compound & space group & method & narrowing of the HSE06 gap on aligning the spins [eV] & HSE06 gap with parallel spins [eV] \\
\hline
cubic perovskite thallium manganese chloride & - & DFT-HSE06 & 1.35 & 3.64 \\
CsNa$_{2}$FeF$_{6}$ & C2/m & DFT-HSE06 & 0.09 & 3.61 \\
chromium tantalate & Cmmm & DFT-HSE06 & 0.44 & 2.24 \\
cubic potassium hexafluoromanganate(IV) & - & DFT-HSE06 & 0.09 & 5.68 \\
Cr4Sb3AsO16 & Fmmm & DFT-HSE06 & 0.78 & 2.20 \\
MnHfF6 & R-3 & DFT-HSE06 & 0.28 & 5.95 \\
PbMnF6 & R-3 & DFT-HSE06 & 0.21 & 1.18 \\
Ba$_{2}$MnScO$_{5}$ & Pbam & DFT-HSE06 & 0.55 & 2.70 \\
Rb$_{2}$MnBr$_{4}$ & I4/mmm & DFT-HSE06 & 1.05 & 3.57 \\
K3CrF6 & Fm-3m & DFT-HSE06 & 0.03 & 6.06 \\
ScCrN$_{2}$ & R-3m & DFT-HSE06 & 2.13 & 0.33 \\
Rb$_{2}$FeAuF$_{6}$ & I4/m & DFT-HSE06 & 0.14 & 3.03 \\
RbLiCr$_{2}$O$_{4}$ & R-3m & DFT-HSE06 & 0.51 & 3.66 \\
barium iron tantalate & Fm-3m & DFT-HSE06 & 0.54 & 2.90 \\
KNaCr2O4 & R-3m & DFT-HSE06 & 0.57 & 4.22 \\
Ca$_{2}$MnO$_{3}$ & Immm & DFT-HSE06 & 0.92 & 3.29 \\